First-principles data

amorphous SiO₂ with 4.1 OH per 100 Å² of surface, reaction O-H* + Ru(cymene)(chd) → O-Ru(cymene)(chd·H)* (Ru(cymene)(chd) = (1,3-cyclohexadiene)(p-cymene)ruthenium), 1.45 nm² cell, gas at 10 Pa by transition-state theory on ωB97M-V//r²SCAN+rVV10 (remark: r2SCAN+rVV10 missed its lab check on sticking probabilities; a lower path may exist; one patch of a glass that a learned potential made; the product can fall back, so it assumes a further step that takes 1 s; the saddle may be that of another motion; the slab has a lower form) → log10 of the net rate per site in s⁻¹ at 150 °C, ignoring competing reactions -2.7, log10 of the net rate per site in s⁻¹ at 250 °C, ignoring competing reactions -4.9, log10 of the net rate per site in s⁻¹ at 350 °C, ignoring competing reactions -6.7, log10 of the net rate per site in s⁻¹ at 450 °C, ignoring competing reactions -8.0
NH₂/NH-terminated amorphous Si₃N₄ (4.3 NH₂/nm², 4.3 NH/nm²), reaction [C11H19O2]* + Ru(EtCp)2 → EtCp* + [C11H19O2]Ru(EtCp) (Ru(EtCp)2 = bis(ethylcyclopentadienyl)ruthenium) at a full inhibitor layer of 2,2,6,6-tetramethyl-3,5-heptanedione (enol) (bound by Hthd + NH2* → C11H19O2* + NH3; 1.7 per nm²), less one molecule per cell,, 1.16 nm² cell, gas at 10 Pa by transition-state theory on HSE06-D3(BJ)//r²SCAN+rVV10 (remark: not checked against measurements; crowded by its periodic images; from a constrained structure, not a true saddle; its edge-sharing tetrahedra may be unusually reactive; one patch of a glass that a learned potential made; the final products' energy is unknown; the reference layer relaxed to a lower form; the slab has a lower form; with estimated vibrations) → log10 of the net rate per site in s⁻¹ at 150 °C, ignoring competing reactions -81.2, log10 of the net rate per site in s⁻¹ at 250 °C, ignoring competing reactions -65.9, log10 of the net rate per site in s⁻¹ at 350 °C, ignoring competing reactions -55.6
bare Ru(0001), reaction Ru(tmm)(CO)3 → Ru(tmm)(CO)3* (between the inhibitors; Ru(tmm)(CO)3 = tricarbonyl(trimethylenemethane)ruthenium) at a full inhibitor layer of (dimethylamino)trimethylsilane (bound by SiMe3(NMe2) → SiC5H14N* + ½ H2; 1.9 per nm²), 1.57 nm² cell, gas at 10 Pa by transition-state theory on rev-vdW-DF2//r²SCAN+rVV10 (remark: not checked against measurements; from a constrained structure, not a true saddle; the inhibitors move aside, over an unknown barrier; the top may be a constrained point on the way into the layer; with estimated vibrations) → log10 of the net rate per site in s⁻¹ at 150 °C, ignoring competing reactions -16.6, log10 of the net rate per site in s⁻¹ at 250 °C, ignoring competing reactions -13.7, log10 of the net rate per site in s⁻¹ at 350 °C, ignoring competing reactions -11.7
clean (110) facet of W, reaction [CH2O]* + Hf(NMe2)4 → NMe2* + [CH2O]Hf(NMe2)3* (Hf(NMe2)4 = tetrakis(dimethylamido)hafnium) at a full inhibitor layer of trimethoxy(propyl)silane (bound by Si(nPr)(OMe)3 → SiC5H13O2* + CH2O* + ½ H2; 2.0 per nm²), 1.48 nm² cell, gas at 10 Pa by transition-state theory on r²SCAN+rVV10 (remark: not checked against measurements; an unconfirmed saddle; the product can fall back, so it assumes a further step that takes 1 s; with estimated vibrations) → log10 of the net rate per site in s⁻¹ at 150 °C, ignoring competing reactions -28.1, log10 of the net rate per site in s⁻¹ at 250 °C, ignoring competing reactions -26.5, log10 of the net rate per site in s⁻¹ at 350 °C, ignoring competing reactions -25.4
amorphous HfO₂ with 6.7 OH per 100 Å² of surface, reaction O-H* + Hf(OtBu)4 → O-Hf(OtBu)3* + tBuOH (Hf(OtBu)4 = tetrakis(tert-butoxo)hafnium) at a full inhibitor layer of butylphosphonic acid (bound by BuPO3H2 + OH* → PC4H10O3* + H2O; 3.3 per nm²), 1.19 nm² cell, gas at 10 Pa by transition-state theory on rev-vdW-DF2//r²SCAN+rVV10 (remark: not checked against measurements; crowded by its periodic images; from a constrained structure, not a true saddle; one patch of a glass that a learned potential made; other bonds change too; the final products' energy is unknown; with estimated vibrations) → log10 of the net rate per site in s⁻¹ at 150 °C, ignoring competing reactions -85.3, log10 of the net rate per site in s⁻¹ at 250 °C, ignoring competing reactions -70.6, log10 of the net rate per site in s⁻¹ at 350 °C, ignoring competing reactions -60.6